Relaxed structures from a DFT study of Mn on Mg's site in MgZnSe2 (P-4m2)

They can include metastable forms and reference structures, such as a clean host or a free molecule. Learned potentials proposed many of the starting structures, and made any amorphous part.

A periodic cell (Mg11MnSe24Zn12, charge +1, net moment 4 μB), relaxed in HSE06:
48
Lattice="-4.0806 -8.1612 -5.8158 4.0806 -8.1612 5.8158 -8.1612 4.0806 5.8158" pbc="T T T"
Zn -6.192 -6.118 -2.861
Se -2.043 -12.23 -1.514
Se -6.121 -8.158 -1.509
Se -2.041 -8.161 -1.486
Se -6.156 -4.078 -1.508
Se -2.071 -4.077 -1.545
Mg -4.09 -12.223 0.003
Mg -4.092 -8.179 0.033
Mg -8.199 -4.106 0.018
Mg -4.104 -4.095 0.002
Se -0.048 -14.358 1.545
Se 0.003 -10.212 1.537
Se -8.142 -6.143 1.525
Se -4.077 -6.127 1.525
Se 0.005 -6.072 1.501
Se -8.176 -2.05 1.507
Se -4.075 -2.035 1.491
Se 0.057 -1.961 1.516
Se -4.094 -10.219 1.56
Zn -6.157 -10.198 2.911
Zn -2.042 -10.197 2.926
Zn -10.129 -6.102 2.946
Zn -6.106 -6.14 2.918
Zn -2.033 -6.109 2.894
Zn -10.177 -2.072 2.924
Zn -6.122 -2.068 2.885
Zn -2.064 -1.996 2.896
Se -6.186 -12.307 4.301
Se -6.12 -8.186 4.314
Se -2.002 -8.145 4.286
Se 2.103 -8.118 4.281
Se -6.119 -4.091 4.286
Se -2.012 -4.049 4.253
Se -6.121 -0.023 4.269
Mn -8.166 -12.228 5.807
Mg -8.161 -8.18 5.813
Mg -4.052 -8.176 5.796
Mg 0.034 -8.146 5.81
Mg -8.139 -4.072 5.824
Mg -4.061 -4.072 5.772
Mg -8.165 0.033 5.757
Mg -4.094 -0.009 5.807
Se -4.078 -6.118 7.295
Se -0.01 -6.112 7.323
Se -4.08 -2.051 7.322
Zn -2.054 -6.18 8.675
Zn -6.087 -6.132 8.69
Zn -6.117 -1.982 8.68

A periodic cell (Mg11MnSe24Zn12, net moment 5 μB), relaxed in HSE06:
48
Lattice="-4.0806 -8.1612 -5.8158 4.0806 -8.1612 5.8158 -8.1612 4.0806 5.8158" pbc="T T T"
Zn -6.125 -6.12 -2.904
Se -2.04 -12.238 -1.523
Se -6.123 -8.161 -1.52
Se -2.041 -8.161 -1.515
Se -6.13 -4.08 -1.523
Se -2.052 -4.08 -1.523
Mg -4.085 -8.165 0.003
Mg -8.173 -4.088 -0.003
Mg -4.092 -4.085 -0.002
Se 0 -14.285 1.523
Se -4.078 -10.205 1.524
Se -0.003 -10.202 1.518
Se -8.16 -6.128 1.517
Se -4.076 -6.124 1.52
Se 0.003 -6.114 1.515
Se -8.162 -2.045 1.512
Se -4.081 -2.042 1.511
Se 0 -2.029 1.515
Zn -6.12 -10.202 2.906
Zn -2.037 -10.203 2.907
Zn -10.196 -6.116 2.908
Zn -6.117 -6.127 2.903
Zn -2.033 -6.121 2.902
Zn -10.193 -2.041 2.912
Zn -6.12 -2.047 2.897
Zn -2.044 -2.032 2.901
Se -6.137 -12.247 4.292
Se -6.113 -8.164 4.294
Se -2.024 -8.161 4.288
Se 2.048 -8.161 4.289
Se -6.12 -4.084 4.287
Se -2.032 -4.077 4.282
Se -6.125 -0.005 4.284
Mg -8.156 -8.163 5.812
Mg -4.066 -8.168 5.806
Mg 0.01 -8.158 5.816
Mn 4.075 -8.155 5.816
Mg -8.157 -4.078 5.814
Mg -4.073 -4.082 5.802
Mg 0 -4.077 5.811
Mg -8.165 0.009 5.806
Mg -4.086 -0.005 5.809
Se -4.083 -6.124 7.324
Se 0.001 -6.115 7.333
Se -4.079 -2.045 7.331
Zn -6.122 -6.126 8.715
Zn -2.045 -6.128 8.711
Zn -6.119 -2.034 8.717

A periodic cell (Mg11MnSe24Zn12, charge +3, net moment 2 μB), relaxed in HSE06 with forces of up to 0.11 eV/Å left:
48
Lattice="-4.0806 -8.1612 -5.8158 4.0806 -8.1612 5.8158 -8.1612 4.0806 5.8158" pbc="T T T"
Zn -6.164 -6.151 -2.893
Se -2.06 -12.23 -1.53
Se -6.117 -8.17 -1.519
Se -2.043 -8.165 -1.498
Se -6.167 -4.098 -1.536
Se -2.068 -4.094 -1.531
Mg -4.091 -12.216 -0.01
Mg -4.084 -8.177 -0.001
Mg -8.19 -4.09 0.029
Mg -4.107 -4.107 -0.02
Se -0.004 -14.377 1.528
Se 0.002 -10.224 1.538
Se -8.155 -6.141 1.52
Se 0.014 -6.095 1.53
Se -4.086 -2.057 1.51
Se -8.165 -2.042 1.515
Se 0.013 -1.942 1.52
Se -4.091 -10.208 1.579
Se -4.08 -6.137 1.551
Zn -2.031 -10.198 2.912
Zn -6.16 -10.142 2.891
Zn -10.145 -6.092 2.93
Zn -6.119 -6.113 2.907
Zn -2.025 -6.111 2.894
Zn -10.162 -2.071 2.927
Zn -6.124 -2.049 2.896
Zn -2.071 -2.025 2.9
Se -6.228 -12.24 4.284
Se -6.102 -8.154 4.313
Se -1.98 -8.155 4.287
Se 2.142 -8.161 4.262
Se -6.122 -4.08 4.287
Se -2.027 -4.063 4.267
Se -6.115 -0.004 4.28
Mg -8.169 -8.176 5.787
Mg -4.037 -8.162 5.812
Mn 4.063 -8.16 5.81
Mg 0.046 -8.15 5.837
Mg -8.152 -4.08 5.816
Mg -4.074 -4.075 5.784
Mg -8.164 0.017 5.771
Mg -4.085 -0.008 5.803
Se -4.078 -6.108 7.317
Se -0.012 -6.094 7.348
Se -4.077 -2.047 7.328
Zn -6.101 -6.178 8.682
Zn -2.074 -6.157 8.7
Zn -6.103 -1.988 8.689

A periodic cell (Mg11MnSe24Zn12, charge -1, net moment 4 μB), relaxed in HSE06:
48
Lattice="-4.0806 -8.1612 -5.8158 4.0806 -8.1612 5.8158 -8.1612 4.0806 5.8158" pbc="T T T"
Zn -2.055 -10.201 -2.896
Zn -6.099 -6.121 -2.909
Zn -2.049 -6.111 -2.898
Se -2.042 -12.258 -1.527
Se -6.119 -8.162 -1.512
Se -2.045 -8.157 -1.513
Se -6.127 -4.075 -1.516
Se -2.057 -4.062 -1.518
Mg -4.071 -12.247 -0.003
Mg -4.079 -8.167 0.002
Mg -0.005 -8.164 -0.006
Mg -8.177 -4.081 -0.003
Mg -4.09 -4.077 0.004
Mg -0.014 -4.059 -0.007
Se 0.008 -14.3 1.509
Se -4.072 -10.208 1.517
Se -0.009 -10.21 1.5
Se -8.168 -6.121 1.518
Se -4.082 -6.123 1.518
Se -0.009 -6.116 1.499
Se -8.164 -2.039 1.513
Se -4.078 -2.037 1.522
Se 0.003 -2.017 1.504
Zn -6.12 -10.219 2.899
Zn -2.031 -10.203 2.904
Zn -6.124 -6.125 2.903
Zn -2.033 -6.126 2.904
Zn -6.124 -2.039 2.902
Zn -2.021 -2.037 2.905
Se -6.144 -12.243 4.306
Se -6.115 -8.168 4.293
Se -2.018 -8.163 4.296
Se 2.048 -8.164 4.286
Se -6.119 -4.082 4.296
Se -2.025 -4.086 4.289
Se -6.126 0.002 4.296
Mg -8.164 -8.184 5.807
Mg -4.065 -8.166 5.804
Mg 0.025 -8.156 5.82
Mn 4.059 -8.157 5.807
Mg -4.067 -4.084 5.803
Mg -4.083 0.002 5.812
Se -4.076 -6.123 7.314
Se 0.01 -6.117 7.34
Se -4.079 -2.045 7.318
Zn -6.123 -6.113 8.708
Zn -2.043 -6.11 8.717
Zn -6.123 -2.051 8.712

A periodic cell (Mg11MnSe24Zn12, charge -3), relaxed in HSE06 with forces of up to 0.13 eV/Å left:
48
Lattice="-4.0806 -8.1612 -5.8158 4.0806 -8.1612 5.8158 -8.1612 4.0806 5.8158" pbc="T T T"
Zn -5.988 -6.143 -2.982
Zn -2.113 -6.127 -2.952
Zn -2.13 -10.198 -2.95
Se -2.045 -12.241 -1.527
Se -6.104 -8.156 -1.515
Se -2.044 -8.162 -1.514
Se -6.069 -4.103 -1.529
Se -2.041 -4.084 -1.519
Mg -0.025 -12.339 0.029
Mg -8.144 -8.161 0.008
Mg -4.073 -8.176 0.004
Mg -0.015 -8.168 0.008
Mg -8.121 -4.077 -0.011
Mg -4.059 -4.066 0.016
Mg -0.016 -3.989 0.028
Se 0.043 -14.481 1.372
Se 0.023 -1.849 1.378
Se -4.091 -10.217 1.522
Se -0.003 -10.234 1.487
Se -8.172 -6.115 1.518
Se -4.095 -6.128 1.52
Se -0.021 -6.096 1.481
Se -8.149 -2.046 1.527
Se -4.067 -2.034 1.542
Zn -1.921 -2.002 2.843
Zn -6.125 -10.275 2.948
Zn -2.033 -10.215 2.905
Zn 2.034 -10.172 2.923
Zn 2.018 -6.151 2.917
Zn -6.143 -6.133 2.913
Zn -2.038 -6.13 2.913
Zn -6.116 -2.024 2.925
Se -6.137 -8.174 4.315
Se -2.062 -8.169 4.32
Se 1.953 -8.156 4.325
Se -6.111 -4.084 4.326
Se -2.009 -4.062 4.271
Se -6.12 0.018 4.324
Se -6.16 -12.227 4.434
Mg -4.099 -8.162 5.835
Mg -4.035 -4.086 5.81
Mg 0.013 -4.1 5.817
Mg -0.027 -8.145 5.864
Se -4.054 -6.11 7.343
Se -4.076 -2.053 7.336
Se 0.02 -6.106 7.368
Zn -2.019 -6.035 8.777
Mn -4.197 -4.086 11.417

A periodic cell (Mg11MnSe24Zn12, charge -3, net moment 4 μB), relaxed in HSE06 with forces of up to 0.12 eV/Å left:
48
Lattice="-4.0806 -8.1612 -5.8158 4.0806 -8.1612 5.8158 -8.1612 4.0806 5.8158" pbc="T T T"
Zn -2.061 -10.199 -2.905
Zn -6.053 -6.121 -2.922
Zn -2.056 -6.126 -2.9
Se -2.046 -12.257 -1.516
Se -6.113 -8.162 -1.512
Se -2.038 -8.166 -1.504
Se -6.113 -4.083 -1.498
Se -2.044 -4.066 -1.51
Mg -0.007 -12.291 -0.005
Mg -8.147 -8.159 0.002
Mg -4.08 -8.166 -0.001
Mg -8.154 -4.074 0.016
Mg -4.076 -4.069 0.008
Mg -0.003 -4.037 -0.005
Se 0.037 -14.349 1.468
Se -4.078 -10.207 1.504
Se -0.003 -10.227 1.478
Se -8.164 -6.121 1.517
Se -4.083 -6.122 1.508
Se -0.014 -6.105 1.473
Se -8.158 -2.038 1.53
Se -4.069 -2.034 1.523
Se 0.026 -1.981 1.472
Zn -6.119 -10.229 2.91
Zn -2.029 -10.208 2.917
Zn -6.123 -6.131 2.917
Zn -2.036 -6.126 2.917
Zn 2.023 -6.114 2.889
Zn -6.11 -2.028 2.924
Zn -1.987 -2.029 2.893
Se -6.112 -12.241 4.327
Se -6.125 -8.176 4.304
Se -2.057 -8.162 4.316
Se 1.955 -8.157 4.251
Se -6.114 -4.082 4.307
Se -2.038 -4.078 4.299
Se -6.113 0.015 4.314
Mn 3.984 -8.161 5.681
Mg -4.092 -8.162 5.831
Mg -0.022 -8.155 5.839
Mg -8.155 -4.088 5.812
Mg -4.068 -4.086 5.814
Mg -0.002 -4.091 5.812
Se -4.076 -6.118 7.333
Se 0.023 -6.118 7.334
Se -4.088 -2.043 7.32
Zn -6.126 -6.126 8.714
Zn -2.018 -6.093 8.732

A periodic cell (Mg11MnSe24Zn12, charge -2, net moment 3 μB), relaxed in HSE06:
48
Lattice="-4.0806 -8.1612 -5.8158 4.0806 -8.1612 5.8158 -8.1612 4.0806 5.8158" pbc="T T T"
Zn -2.059 -10.198 -2.906
Zn -6.086 -6.111 -2.893
Zn -2.063 -6.11 -2.909
Se -2.045 -12.256 -1.527
Se -6.12 -8.158 -1.508
Se -2.046 -8.153 -1.523
Se -6.126 -4.063 -1.495
Se -2.053 -4.061 -1.519
Mg -0.006 -12.272 -0.008
Mg -4.078 -8.162 -0.004
Mg -8.179 -4.076 0.014
Mg -4.081 -4.069 0.008
Mg -0.013 -4.05 -0.004
Se 0.005 -14.322 1.485
Se -4.069 -10.205 1.503
Se -0.007 -10.209 1.487
Se -8.169 -6.124 1.515
Se -4.078 -6.121 1.514
Se -0.012 -6.113 1.487
Se -8.168 -2.033 1.519
Se -4.068 -2.036 1.527
Se 0.006 -1.999 1.49
Zn -6.121 -10.214 2.903
Zn -2.031 -10.202 2.916
Zn 2.033 -10.19 2.9
Zn -6.124 -6.127 2.912
Zn -2.033 -6.136 2.919
Zn -6.118 -2.032 2.91
Zn -2.003 -2.045 2.93
Se -6.111 -12.245 4.29
Se -6.125 -8.167 4.297
Se -2.027 -8.167 4.312
Se 2.04 -8.158 4.28
Se -6.127 -4.08 4.293
Se -2.037 -4.106 4.307
Se -6.131 0.004 4.304
Mg -4.081 -8.165 5.807
Mg 0.028 -8.164 5.825
Mg -8.169 -4.08 5.802
Mg -4.086 -4.09 5.805
Mg 0.009 -4.094 5.815
Mg -4.084 0.003 5.809
Se -4.089 -6.124 7.322
Se 0.019 -6.127 7.332
Se -4.09 -2.047 7.312
Zn -2.034 -6.118 8.719
Zn -6.128 -2.047 8.711
Mn -4.07 -4.086 11.566

A periodic cell (Mg11MnSe24Zn12, charge -3, net moment 4 μB), relaxed in HSE06 with forces of up to 0.16 eV/Å left:
48
Lattice="-4.0806 -8.1612 -5.8158 4.0806 -8.1612 5.8158 -8.1612 4.0806 5.8158" pbc="T T T"
Zn -2.06 -10.201 -2.914
Zn -6.081 -6.108 -2.883
Zn -2.057 -6.111 -2.909
Se -2.05 -12.258 -1.527
Se -6.114 -8.161 -1.498
Se -2.048 -8.158 -1.516
Se -6.122 -4.056 -1.486
Se -2.061 -4.061 -1.512
Mg -0.009 -12.268 -0.008
Mg -4.074 -8.168 0.002
Mg -8.167 -4.073 0.022
Mg -4.081 -4.07 0.016
Mg -0.014 -4.052 -0.006
Se 0.005 -14.313 1.488
Se -4.07 -10.21 1.507
Se -0.012 -10.206 1.488
Se -8.166 -6.127 1.508
Se -4.08 -6.127 1.511
Se -0.022 -6.118 1.484
Se -8.164 -2.029 1.515
Se -4.064 -2.036 1.524
Se 0.001 -2.001 1.484
Zn -6.127 -10.213 2.9
Zn -2.034 -10.197 2.92
Zn -6.126 -6.127 2.914
Zn -2.04 -6.139 2.919
Zn -6.114 -2.032 2.911
Zn -1.999 -2.049 2.932
Se -6.084 -12.244 4.292
Se -6.123 -8.165 4.304
Se -2.025 -8.164 4.32
Se 2.012 -8.157 4.27
Se -6.127 -4.08 4.299
Se -2.032 -4.112 4.315
Se -6.128 0.002 4.31
Mg -4.081 -8.163 5.809
Mg 0.022 -8.159 5.836
Mg -8.169 -4.083 5.802
Mg -4.086 -4.093 5.799
Mg 0.011 -4.093 5.817
Mg -4.082 0.001 5.807
Se -4.087 -6.122 7.309
Se 0.023 -6.117 7.334
Se -4.092 -2.049 7.296
Zn -6.128 -6.113 8.707
Zn -2.032 -6.117 8.717
Zn -6.132 -2.047 8.694
Mn -4.073 -4.076 11.552

A periodic cell (Mg11MnSe24Zn12, charge -2, net moment 5 μB), relaxed in HSE06 with forces of up to 0.15 eV/Å left:
48
Lattice="-4.0806 -8.1612 -5.8158 4.0806 -8.1612 5.8158 -8.1612 4.0806 5.8158" pbc="T T T"
Zn -2.048 -10.199 -2.9
Zn -6.103 -6.121 -2.901
Zn -2.045 -6.115 -2.901
Se -2.045 -12.252 -1.523
Se -6.117 -8.159 -1.496
Se -2.043 -8.158 -1.504
Se -6.12 -4.076 -1.508
Se -2.057 -4.068 -1.516
Mg -4.07 -12.246 0
Mg -4.074 -8.164 0.009
Mg -0.003 -8.163 -0.005
Mg -8.168 -4.079 0
Mg -4.084 -4.078 0.008
Mg -0.013 -4.071 -0.012
Se 0.004 -14.282 1.506
Se -4.074 -10.208 1.514
Se -0.007 -10.208 1.496
Se -8.165 -6.12 1.509
Se -4.084 -6.122 1.515
Se -0.01 -6.117 1.495
Se -8.162 -2.038 1.506
Se -4.078 -2.039 1.518
Se 0 -2.038 1.505
Zn -6.123 -10.211 2.899
Zn -2.032 -10.201 2.906
Zn -6.128 -6.124 2.907
Zn -2.038 -6.127 2.905
Zn -6.124 -2.04 2.905
Zn -2.028 -2.034 2.915
Se -6.125 -12.244 4.301
Se -6.116 -8.166 4.3
Se -2.019 -8.163 4.305
Se 2.027 -8.162 4.277
Se -6.122 -4.082 4.304
Se -2.024 -4.086 4.298
Se -6.126 0.001 4.302
Mg -8.164 -8.172 5.802
Mg -4.07 -8.169 5.804
Mg 0.019 -8.16 5.826
Mn 4.056 -8.161 5.799
Mg -4.072 -4.084 5.8
Mg -4.087 0.005 5.813
Se -4.075 -6.124 7.303
Se 0.011 -6.117 7.333
Se -4.078 -2.043 7.306
Zn -6.119 -6.12 8.702
Zn -2.04 -6.119 8.713
Zn -6.123 -2.042 8.702

A periodic cell (Mg11MnSe24Zn12, charge +3, net moment 2 μB), relaxed in DD-RSH-CAM with forces of up to 0.14 eV/Å left:
48
Lattice="-4.0806 -8.1612 -5.8158 4.0806 -8.1612 5.8158 -8.1612 4.0806 5.8158" pbc="T T T"
Zn -6.162 -6.141 -2.893
Se -2.055 -12.237 -1.522
Se -6.118 -8.169 -1.512
Se -2.039 -8.164 -1.505
Se -6.159 -4.092 -1.51
Se -2.055 -4.083 -1.513
Mg -4.086 -12.226 -0.012
Mg -4.078 -8.169 -0.021
Mg -8.191 -4.087 0.037
Mg -4.091 -4.099 -0.009
Se -0.005 -14.293 1.543
Se -4.079 -10.201 1.539
Se 0.001 -10.219 1.523
Se -8.159 -6.136 1.513
Se -4.077 -6.137 1.529
Se 0.011 -6.098 1.516
Se -4.088 -2.058 1.513
Se -8.171 -2.043 1.516
Se 0.004 -2.019 1.531
Zn -6.143 -10.151 2.897
Zn -2.036 -10.205 2.908
Zn -10.16 -6.099 2.912
Zn -6.118 -6.107 2.905
Zn -2.028 -6.106 2.897
Zn -10.173 -2.057 2.921
Zn -6.128 -2.052 2.904
Zn -2.067 -2.038 2.904
Se 2.062 -8.163 4.243
Se -6.153 -12.236 4.262
Se -6.105 -8.153 4.308
Se -2.007 -8.161 4.296
Se -6.12 -4.082 4.311
Se -2.039 -4.076 4.304
Se -6.11 -0.002 4.293
Mg -8.163 -8.17 5.771
Mg -4.061 -8.17 5.818
Mg 0.035 -8.164 5.837
Mn 4.062 -8.154 5.81
Mg -8.158 -4.077 5.8
Mg -4.086 -4.08 5.811
Mg -8.15 0.02 5.765
Mg -4.081 -0.002 5.804
Se -4.076 -6.124 7.319
Se -0.004 -6.108 7.334
Se -4.071 -2.038 7.32
Zn -6.099 -6.172 8.689
Zn -2.062 -6.154 8.706
Zn -6.096 -1.993 8.689

A periodic cell (Mg11MnSe24Zn12, charge +2, net moment 3 μB), relaxed in DD-RSH-CAM:
48
Lattice="-4.0806 -8.1612 -5.8158 4.0806 -8.1612 5.8158 -8.1612 4.0806 5.8158" pbc="T T T"
Mn -4.077 -8.157 -5.811
Zn -6.191 -6.139 -2.844
Se -2.042 -12.249 -1.491
Se -6.127 -8.167 -1.486
Se -2.03 -8.162 -1.457
Se -6.195 -4.087 -1.495
Se -2.084 -4.079 -1.504
Mg -4.095 -12.22 0.007
Mg -4.09 -8.166 0.029
Mg -8.222 -4.089 0.048
Mg -4.131 -4.103 0.015
Se -4.068 -10.206 1.533
Se -0.005 -10.238 1.521
Se -8.173 -6.132 1.516
Se -4.08 -6.128 1.519
Se 0.016 -6.073 1.508
Se -8.182 -2.03 1.491
Se -4.085 -2.044 1.486
Se -0.006 -14.334 1.58
Se 0.001 -2.002 1.576
Zn -2.038 -10.208 2.936
Zn -6.137 -10.122 2.858
Zn -6.115 -6.108 2.91
Zn -2.038 -6.104 2.895
Zn -6.132 -2.053 2.888
Zn -2.121 -2.027 2.948
Zn -10.131 -6.096 2.969
Zn -10.136 -2.067 2.961
Se -6.191 -12.253 4.218
Se 2.116 -8.168 4.219
Se -6.101 -8.16 4.31
Se -1.951 -8.15 4.282
Se -6.128 -4.072 4.296
Se -2.027 -4.075 4.296
Se -6.136 0 4.28
Mg -8.14 -8.19 5.786
Mg -4.024 -8.179 5.768
Mg 0.059 -8.161 5.84
Mg -8.129 -4.079 5.831
Mg -4.081 -4.074 5.775
Mg -8.171 0.029 5.757
Mg -4.107 0.016 5.798
Se -4.078 -6.134 7.263
Se 0.012 -6.113 7.309
Se -4.069 -2.031 7.284
Zn -6.088 -6.208 8.649
Zn -2.063 -6.195 8.645
Zn -6.082 -1.961 8.657

A periodic cell (Mg11MnSe24Zn12, charge +1, net moment 4 μB), relaxed in DD-RSH-CAM:
48
Lattice="-4.0806 -8.1612 -5.8158 4.0806 -8.1612 5.8158 -8.1612 4.0806 5.8158" pbc="T T T"
Zn -6.185 -6.113 -2.864
Se -2.048 -12.25 -1.506
Se -6.124 -8.155 -1.494
Se -2.034 -8.158 -1.478
Se -6.128 -4.073 -1.496
Se -2.06 -4.059 -1.523
Mg -4.092 -12.229 0.01
Mg -4.088 -8.169 0.023
Mg -8.174 -4.097 0.007
Mg -4.092 -4.09 0.007
Se -4.083 -10.205 1.516
Se -0.013 -10.217 1.508
Se -8.146 -6.137 1.511
Se -4.08 -6.123 1.508
Se -0.001 -6.069 1.492
Se -8.166 -2.052 1.501
Se -4.079 -2.034 1.484
Se -0.011 -14.31 1.577
Se 0.017 -2.017 1.56
Zn -6.131 -10.207 2.898
Zn -2.054 -10.195 2.922
Zn -10.132 -6.105 2.942
Zn -6.108 -6.14 2.916
Zn -2.046 -6.11 2.898
Zn -10.154 -2.055 2.937
Zn -6.119 -2.063 2.89
Zn -2.093 -2.01 2.924
Se -6.115 -12.275 4.297
Se -6.122 -8.19 4.315
Se 2.034 -8.154 4.277
Se -2.037 -8.147 4.296
Se -6.116 -4.09 4.301
Se -2.025 -4.065 4.288
Se -6.112 -0.008 4.28
Mg -8.155 0.03 5.743
Mg -8.156 -8.179 5.796
Mg -4.072 -8.176 5.804
Mg 0.001 -8.158 5.797
Mg -8.136 -4.073 5.818
Mg -4.069 -4.079 5.79
Mg -4.092 -0.009 5.812
Se -4.077 -6.121 7.293
Se 0.003 -6.125 7.3
Se -4.075 -2.051 7.313
Zn -6.104 -6.129 8.673
Zn -2.041 -6.146 8.681
Zn -6.114 -2.015 8.68
Mn -4.084 -4.065 11.596

A periodic cell (Mg11MnSe24Zn12, net moment 5 μB), relaxed in DD-RSH-CAM with forces of up to 0.10 eV/Å left:
48
Lattice="-4.0806 -8.1612 -5.8158 4.0806 -8.1612 5.8158 -8.1612 4.0806 5.8158" pbc="T T T"
Zn -6.128 -6.115 -2.9
Se -2.036 -12.245 -1.506
Se -6.124 -8.162 -1.507
Se -2.038 -8.161 -1.506
Se -6.124 -4.076 -1.502
Se -2.041 -4.077 -1.508
Mg -4.081 -8.162 -0.003
Mg -8.164 -4.085 0
Mg -4.081 -4.082 -0.002
Se -0.002 -14.253 1.526
Se -4.077 -10.201 1.5
Se -0.002 -10.2 1.498
Se -8.16 -6.125 1.503
Se -4.08 -6.122 1.502
Se 0.001 -6.119 1.495
Se 0.003 -2.064 1.524
Se -8.163 -2.042 1.502
Se -4.081 -2.04 1.502
Zn -6.119 -10.198 2.897
Zn -2.037 -10.201 2.905
Zn -10.192 -6.123 2.915
Zn -6.119 -6.124 2.905
Zn -2.035 -6.12 2.901
Zn -10.194 -2.037 2.914
Zn -6.122 -2.045 2.902
Zn -2.045 -2.043 2.91
Se -6.097 -12.246 4.283
Se -6.119 -8.164 4.306
Se -2.04 -8.159 4.304
Se 2.015 -8.16 4.281
Se -6.12 -4.083 4.305
Se -2.04 -4.084 4.31
Se -6.124 -0.004 4.302
Mg -8.157 -8.157 5.812
Mg -4.077 -8.166 5.809
Mg -0.002 -8.162 5.811
Mn 4.079 -8.157 5.813
Mg -8.157 -4.08 5.812
Mg -4.081 -4.083 5.81
Mg 0.003 -4.08 5.812
Mg -8.162 0 5.808
Mg -4.087 -0.002 5.81
Se -4.081 -6.125 7.31
Se 0.002 -6.122 7.314
Se -4.079 -2.041 7.312
Zn -6.123 -6.127 8.709
Zn -2.041 -6.131 8.709
Zn -6.121 -2.032 8.709

A periodic cell (Mg11MnSe24Zn12, charge -1, net moment 4 μB), relaxed in DD-RSH-CAM with forces of up to 0.12 eV/Å left:
48
Lattice="-4.0806 -8.1612 -5.8158 4.0806 -8.1612 5.8158 -8.1612 4.0806 5.8158" pbc="T T T"
Zn -2.036 -10.202 -2.897
Zn -6.118 -6.117 -2.897
Zn -2.033 -6.114 -2.896
Se -2.039 -12.25 -1.507
Se -6.118 -8.161 -1.493
Se -2.043 -8.16 -1.498
Se -6.12 -4.075 -1.494
Se -2.049 -4.072 -1.501
Mg -4.073 -12.246 -0.001
Mg -4.078 -8.162 0.005
Mg -8.159 -4.08 0.005
Mg -4.084 -4.078 0.007
Mg -0.008 -4.083 -0.011
Se 0.002 -14.253 1.517
Se -4.075 -10.205 1.497
Se -0.005 -10.203 1.483
Se -8.162 -6.122 1.497
Se -4.084 -6.121 1.501
Se -0.006 -6.122 1.483
Se 0 -2.065 1.515
Se -8.16 -2.037 1.497
Se -4.081 -2.038 1.503
Zn -6.12 -10.201 2.892
Zn -2.033 -10.203 2.903
Zn -6.124 -6.123 2.905
Zn -2.036 -6.125 2.901
Zn -6.123 -2.04 2.906
Zn -2.04 -2.04 2.916
Se -6.099 -12.244 4.295
Se -6.116 -8.164 4.311
Se -2.033 -8.163 4.311
Se 2.008 -8.162 4.281
Se -6.121 -4.082 4.312
Se -2.03 -4.087 4.312
Se -6.126 0.001 4.314
Mg -8.159 -8.16 5.802
Mg -4.073 -8.166 5.806
Mg 0 -8.161 5.82
Mn 4.068 -8.158 5.809
Mg -8.162 -4.082 5.807
Mg -4.075 -4.084 5.802
Mg -4.085 0.003 5.811
Se -4.078 -6.124 7.299
Se 0.008 -6.122 7.316
Se -4.079 -2.043 7.298
Zn -6.124 -6.128 8.702
Zn -2.04 -6.126 8.709
Zn -6.124 -2.036 8.702

A periodic cell (Mg11MnSe24Zn12, charge -3), relaxed in DD-RSH-CAM:
48
Lattice="-4.0806 -8.1612 -5.8158 4.0806 -8.1612 5.8158 -8.1612 4.0806 5.8158" pbc="T T T"
Zn -2.109 -10.218 -2.94
Zn -6.054 -6.114 -2.919
Zn -2.079 -6.116 -2.919
Se -2.035 -12.256 -1.51
Se -6.119 -8.162 -1.494
Se -2.041 -8.169 -1.511
Se -6.101 -4.08 -1.478
Se -2.035 -4.066 -1.505
Mg -0.009 -12.296 0.015
Mg -8.16 -8.156 0.008
Mg -4.076 -8.165 -0.003
Mg -8.172 -4.082 -0.016
Mg -4.06 -4.065 0.013
Mg -0.006 -4.028 0.013
Se -0.001 -1.969 1.436
Se 0.013 -14.321 1.483
Se -4.078 -10.204 1.491
Se -0.004 -10.214 1.462
Se -8.179 -6.113 1.505
Se -4.091 -6.123 1.499
Se -0.021 -6.108 1.463
Se -8.162 -2.05 1.509
Se -4.066 -2.031 1.516
Zn -6.122 -10.258 2.915
Zn -2.03 -10.211 2.908
Zn 2.025 -10.167 2.903
Zn 2.013 -6.16 2.901
Zn -6.139 -6.136 2.912
Zn -2.039 -6.13 2.914
Zn -6.119 -2.024 2.917
Zn -1.966 -2.028 2.881
Se -6.119 -12.249 4.335
Se -6.13 -8.184 4.316
Se -2.064 -8.169 4.335
Se 2.006 -8.167 4.303
Se -6.11 -4.082 4.325
Se -2.027 -4.075 4.315
Se -6.12 0.016 4.323
Mg -4.101 -8.166 5.831
Mg 0.01 -8.167 5.806
Mg -8.165 -4.081 5.808
Mg -4.058 -4.086 5.82
Mg 0.015 -4.096 5.816
Se -4.07 -6.124 7.321
Se 0.033 -6.136 7.309
Se -4.087 -2.041 7.312
Zn -2.007 -6.078 8.729
Mn -4.11 -4.042 11.554

A periodic cell (Mg11MnSe24Zn12, charge -2, net moment 3 μB), relaxed in DD-RSH-CAM with forces of up to 0.15 eV/Å left:
48
Lattice="-4.0806 -8.1612 -5.8158 4.0806 -8.1612 5.8158 -8.1612 4.0806 5.8158" pbc="T T T"
Zn -2.045 -10.197 -2.894
Zn -6.099 -6.111 -2.876
Zn -2.048 -6.111 -2.897
Se -2.048 -12.251 -1.513
Se -6.122 -8.158 -1.485
Se -2.047 -8.154 -1.501
Se -6.119 -4.063 -1.483
Se -2.057 -4.067 -1.505
Mg -4.079 -8.16 -0.001
Mg -8.162 -4.077 0.012
Mg -4.081 -4.073 0.009
Mg -0.012 -4.079 -0.017
Se 0.004 -14.263 1.495
Se -4.06 -10.205 1.486
Se -0.01 -10.204 1.47
Se -8.169 -6.123 1.501
Se -4.074 -6.121 1.499
Se -0.014 -6.119 1.472
Se 0.004 -2.06 1.501
Se -8.169 -2.033 1.503
Se -4.066 -2.038 1.51
Zn -6.113 -10.197 2.889
Zn -2.029 -10.2 2.921
Zn 2.027 -10.204 2.89
Zn -6.12 -6.125 2.911
Zn -2.034 -6.135 2.922
Zn -6.117 -2.035 2.91
Zn -2.019 -2.046 2.948
Se -6.083 -12.244 4.278
Se -6.121 -8.164 4.31
Se -2.034 -8.166 4.324
Se 2.007 -8.159 4.273
Se -6.127 -4.081 4.307
Se -2.037 -4.105 4.322
Se -6.128 0 4.318
Mg -8.165 -8.163 5.795
Mg -4.082 -8.165 5.806
Mg 0.007 -8.166 5.824
Mg -8.165 -4.08 5.799
Mg -4.088 -4.089 5.8
Mg 0.008 -4.09 5.812
Mg -4.088 0.003 5.811
Se -4.091 -6.123 7.306
Se 0.026 -6.125 7.312
Se -4.091 -2.048 7.299
Zn -2.029 -6.133 8.707
Zn -6.133 -2.035 8.702
Mn -4.074 -4.084 11.589
